Q: What does HSE give for an interstitial yttrium atom in Si (charge +1, spin 1, about C3v symmetry, nucleus: Si with 4 Si at 2.34 to 2.36 Å, 4.55 Å from the atom with the most spin, mean of 6 alike) (remark: the ground state is unsure; the isotropic part lacks core polarization)?
A: The principal ²⁹Si hyperfine value (smallest in size) is -12.7 MHz, the principal ²⁹Si hyperfine value (middle in size) is -12.7 MHz and the principal ²⁹Si hyperfine value (largest in size) is -13.0 MHz.

Task: estimate the HSE result for N on C's site next to a vacancy of Si in 4H-SiC (P63mc) (4H polytype, charge -1, spin 1, on the hexagonal site of C and the quasi-cubic site of Si, about Cs symmetry, nucleus: Si with 4 C at 1.82 to 1.90 Å, 1.82 Å from the atom with the most spin, mean of 2 alike, the lower in isotropic coupling's size of 2 such) (remark: the isotropic part lacks core polarization).
Answer: principal ²⁹Si hyperfine value (smallest in size) 13.6 MHz, principal ²⁹Si hyperfine value (middle in size) 13.8 MHz and principal ²⁹Si hyperfine value (largest in size) 14.1 MHz